{"formula": "Na₂O₂", "sg": "P6̄2m, No. 189", "xc": "HSE06", "K_HSE06 [GPa]": 54, "modulus of rigidity from HSE06 [GPa]": 33, "Young's modulus E from the HSE06 hybrid functional [GPa]": 81}
{"formula": "ordered Mg₀.₅Zn₀.₅CN₂", "sg": "R3̄m, No. 166", "xc": "HSE06", "K_HSE06 [GPa]": 111, "modulus of rigidity from HSE06 [GPa]": 32, "Young's modulus E from the HSE06 hybrid functional [GPa]": 88}